Relaxed structures from a DFT study of C2H4 adsorbed on Si-terminated HfSi(210) (axes b < c < a)

They can include metastable forms and reference structures, such as a clean host or a free molecule. Learned potentials proposed many of the starting structures, and made any amorphous part.

A slab (C2H4Hf24Si24), relaxed in rev-vdW-DF2 with the first 20 atoms held:
54
Lattice="11.48 0 0 -4.7718 9.3161 0 0 0 22.5" pbc="T T F"
Si 0.788 1.233 6
Si 4.815 4.577 6
Si -1.598 5.891 6
Si 2.429 9.235 6
Hf 9.566 1.217 6.156
Hf 3.223 2.393 6.156
Hf 7.18 5.875 6.156
Hf 0.837 7.051 6.156
Hf 6.514 2.595 6.669
Hf 0.172 3.771 6.669
Hf 4.129 7.253 6.669
Hf -2.214 8.428 6.669
Si 4.923 0.411 6.825
Si 8.95 3.754 6.825
Si 2.537 5.069 6.825
Si 6.564 8.412 6.825
Si 2.329 3.303 8.543
Si 7.395 4.618 8.543
Si -0.057 7.961 8.543
Si 5.009 9.276 8.543
Hf 0.736 1.111 8.757
Hf 4.688 4.613 8.762
Hf -1.65 5.77 8.759
Hf 2.298 9.277 8.761
Hf 4.03 1.343 9.234
Hf 9.176 2.487 9.25
Hf 1.642 6.002 9.235
Si 0.078 3.765 9.348
Hf 6.791 7.144 9.253
Si -2.311 8.419 9.349
Si 6.45 2.527 9.395
Si 4.062 7.193 9.358
Hf 2.243 3.343 11.178
Hf 7.365 4.54 11.19
Hf -0.153 7.996 11.173
Hf 4.977 9.197 11.188
Si -0.144 2.088 11.342
Si 2.556 7.995 11.348
Si 4.952 3.322 11.367
Si -2.539 6.74 11.358
Hf 1.581 0.09 11.622
Hf -0.79 4.76 11.621
Hf 4.354 5.905 11.623
Hf 6.75 1.239 11.754
Si 3.961 1.196 12.029
Si 9.065 2.577 12.03
Si 1.611 5.864 12.059
Si 6.644 7.209 12.068
H 8.318 0.239 14.332
C 7.23 0.292 14.291
H 1.921 8.659 14.298
C 6.573 1.482 14.392
H 5.49 1.519 14.514
H 7.119 2.419 14.514

A slab (C2H4Hf24Si24), relaxed in rev-vdW-DF2 with the first 20 atoms held:
54
Lattice="11.48 0 0 -4.7718 9.3161 0 0 0 22.5" pbc="T T F"
Si 0.788 1.233 6
Si 4.815 4.577 6
Si -1.598 5.891 6
Si 2.429 9.235 6
Hf 9.566 1.217 6.156
Hf 3.223 2.393 6.156
Hf 7.18 5.875 6.156
Hf 0.837 7.051 6.156
Hf 6.514 2.595 6.669
Hf 0.172 3.771 6.669
Hf 4.129 7.253 6.669
Hf -2.214 8.428 6.669
Si 4.923 0.411 6.825
Si 8.95 3.754 6.825
Si 2.537 5.069 6.825
Si 6.564 8.412 6.825
Si 2.329 3.303 8.543
Si 7.395 4.618 8.543
Si -0.057 7.961 8.543
Si 5.009 9.276 8.543
Hf 0.736 1.111 8.758
Hf 4.688 4.613 8.762
Hf -1.65 5.771 8.759
Hf 2.298 9.278 8.761
Hf 4.03 1.343 9.234
Hf 9.176 2.487 9.25
Hf 1.642 6.002 9.235
Si 0.078 3.765 9.348
Hf 6.791 7.144 9.253
Si -2.311 8.419 9.349
Si 6.45 2.526 9.396
Si 4.062 7.193 9.358
Hf 2.243 3.342 11.178
Hf 7.364 4.541 11.19
Hf -0.154 7.996 11.172
Hf 4.976 9.197 11.188
Si -0.145 2.088 11.343
Si 2.555 7.994 11.345
Si 4.952 3.321 11.367
Si -2.54 6.74 11.359
Hf 1.581 0.091 11.622
Hf -0.79 4.76 11.621
Hf 4.355 5.904 11.623
Hf 6.75 1.236 11.756
Si 3.962 1.196 12.029
Si 9.064 2.58 12.029
Si 1.611 5.864 12.059
Si 6.644 7.21 12.068
C 7.293 0.287 14.283
H 8.383 0.304 14.319
H 2.047 8.62 14.297
C 6.56 1.431 14.389
H 5.479 1.395 14.524
H 7.044 2.402 14.506

A slab (C2H4Hf24Si24), relaxed in rev-vdW-DF2 with the first 20 atoms held:
54
Lattice="11.48 0 0 -4.7718 9.3161 0 0 0 22.5" pbc="T T F"
Si 0.788 1.233 6
Si 4.815 4.577 6
Si -1.598 5.891 6
Si 2.429 9.235 6
Hf 9.566 1.217 6.156
Hf 3.223 2.393 6.156
Hf 7.18 5.875 6.156
Hf 0.837 7.051 6.156
Hf 6.514 2.595 6.669
Hf 0.172 3.771 6.669
Hf 4.129 7.253 6.669
Hf -2.214 8.428 6.669
Si 4.923 0.411 6.825
Si 8.95 3.754 6.825
Si 2.537 5.069 6.825
Si 6.564 8.412 6.825
Si 2.329 3.303 8.543
Si 7.395 4.618 8.543
Si -0.057 7.961 8.543
Si 5.009 9.276 8.543
Hf 0.736 1.112 8.759
Hf 4.684 4.619 8.761
Hf -1.65 5.769 8.757
Hf 2.301 9.271 8.762
Hf 4.027 1.344 9.236
Hf 1.644 6.001 9.234
Hf 6.79 7.145 9.25
Hf 9.177 2.486 9.253
Si 0.075 3.761 9.349
Si -2.308 8.423 9.348
Si 6.448 2.535 9.358
Si 4.064 7.185 9.394
Hf 2.232 3.339 11.173
Hf 7.363 4.539 11.188
Hf -0.143 8.001 11.178
Hf 4.979 9.198 11.19
Si 4.942 3.338 11.35
Si -2.531 6.746 11.342
Si -0.154 2.082 11.358
Si 2.565 7.981 11.366
Hf 1.596 0.102 11.621
Hf 6.74 1.247 11.623
Hf -0.805 4.748 11.622
Hf 4.363 5.898 11.752
Si 1.574 5.855 12.028
Si 6.679 7.234 12.032
Si 3.996 1.206 12.059
Si 9.03 2.551 12.068
H 4.245 4.019 14.301
H 5.894 4.872 14.339
C 4.807 4.954 14.295
C 4.182 6.16 14.392
H 3.099 6.226 14.508
H 4.752 7.083 14.514

A slab (C2H4Hf24Si24), relaxed in rev-vdW-DF2 with the first 20 atoms held:
54
Lattice="11.48 0 0 -4.7718 9.3161 0 0 0 22.5" pbc="T T F"
Si 0.788 1.233 6
Si 4.815 4.577 6
Si -1.598 5.891 6
Si 2.429 9.235 6
Hf 9.566 1.217 6.156
Hf 3.223 2.393 6.156
Hf 7.18 5.875 6.156
Hf 0.837 7.051 6.156
Hf 6.514 2.595 6.669
Hf 0.172 3.771 6.669
Hf 4.129 7.253 6.669
Hf -2.214 8.428 6.669
Si 4.923 0.411 6.825
Si 8.95 3.754 6.825
Si 2.537 5.069 6.825
Si 6.564 8.412 6.825
Si 2.329 3.303 8.543
Si 7.395 4.618 8.543
Si -0.057 7.961 8.543
Si 5.009 9.276 8.543
Hf 4.688 4.617 8.746
Hf 0.737 1.111 8.763
Hf -1.649 5.769 8.76
Hf 2.301 9.27 8.762
Hf 4.028 1.343 9.24
Hf 1.649 5.999 9.236
Hf 6.788 7.14 9.244
Hf 9.179 2.485 9.253
Si 0.077 3.76 9.349
Si -2.309 8.419 9.348
Si 6.453 2.531 9.355
Si 4.068 7.183 9.395
Hf 2.234 3.334 11.175
Hf 7.367 4.534 11.184
Hf -0.147 7.997 11.178
Hf 4.976 9.201 11.191
Si 4.941 3.326 11.313
Si -0.151 2.079 11.364
Si -2.534 6.74 11.353
Si 2.565 7.983 11.358
Hf 1.596 0.095 11.623
Hf 6.74 1.247 11.623
Hf -0.802 4.745 11.624
Hf 4.361 5.895 11.762
Si 1.572 5.858 12.019
Si 6.665 7.237 12.018
Si 3.996 1.199 12.058
Si 9.031 2.55 12.069
H 3.236 4.503 14.315
H 5.72 4.744 14.31
C 3.709 5.484 14.363
C 5.066 5.615 14.369
H 3.057 6.329 14.593
H 5.542 6.566 14.61

A slab (C2H4Hf24Si24), relaxed in rev-vdW-DF2 with the first 20 atoms held:
54
Lattice="11.48 0 0 -4.7718 9.3161 0 0 0 22.5" pbc="T T F"
Si 0.788 1.233 6
Si 4.815 4.577 6
Si -1.598 5.891 6
Si 2.429 9.235 6
Hf 9.566 1.217 6.156
Hf 3.223 2.393 6.156
Hf 7.18 5.875 6.156
Hf 0.837 7.051 6.156
Hf 6.514 2.595 6.669
Hf 0.172 3.771 6.669
Hf 4.129 7.253 6.669
Hf -2.214 8.428 6.669
Si 4.923 0.411 6.825
Si 8.95 3.754 6.825
Si 2.537 5.069 6.825
Si 6.564 8.412 6.825
Si 2.329 3.303 8.543
Si 7.395 4.618 8.543
Si -0.057 7.961 8.543
Si 5.009 9.276 8.543
Hf 2.304 9.285 8.736
Hf 0.738 1.105 8.762
Hf 4.686 4.622 8.758
Hf -1.647 5.771 8.766
Hf 4.03 1.339 9.236
Hf 9.166 2.471 9.248
Hf 1.644 5.997 9.234
Hf 6.8 7.139 9.251
Si 6.443 2.539 9.392
Si 0.068 3.76 9.35
Si 4.07 7.197 9.352
Si -2.308 8.418 9.35
Hf 2.26 3.35 11.178
Hf 7.356 4.556 11.195
Hf -0.146 8.009 11.175
Hf 4.977 9.213 11.215
Si -0.115 2.092 11.341
Si 2.558 7.966 11.257
Si 4.964 3.324 11.37
Si -2.529 6.748 11.365
Hf 1.603 0.099 11.625
Hf -0.759 4.783 11.623
Hf 4.372 5.908 11.613
Hf 6.788 1.239 11.804
Si 9.069 2.656 11.988
Si 3.987 1.207 12.056
Si 1.632 5.869 12.057
Si 6.653 7.224 12.064
H 9.351 0.09 13.411
C 8.765 1.055 13.459
C 7.36 0.888 13.95
H 9.376 1.712 14.098
H 2.331 9.179 14.245
H 7.058 1.626 14.704
